Simulation summary

- Pt (space group Fm-3m): vdW-DF2 average DOS within approximately ±0.2 eV of the Fermi level 2.183 states/eV per atom, Fermi velocity averaged over the Fermi surface 3.421 10⁵ m/s, shear modulus (VRH average) 27.21 GPa, VRH Young's modulus 76.99 GPa, C11 172.0 GPa, C12 139.9 GPa; vs experiment: shear modulus = 60.9 GPa (fcc, 298 K, annealed), Young's modulus = 168 GPa (293 K), C11 = 346.7 GPa (single crystal, 300 K), C12 = 251 GPa (fcc)
- Mg$_3$CaH$_8$ (space group Immm, no. 71), at 4.5 GPa: PBEsol hole effective mass (harmonic mean over directions) 0.761 m0